DFT results

[LDA] MgCd6Se3Te4 (R3m), neutral Te vacancy (site 2 of 4), 42-atom cell, from the pure elements (remark: doubtful: it includes the strain energy of another functional's geometry): defect formation energy = 2.95 eV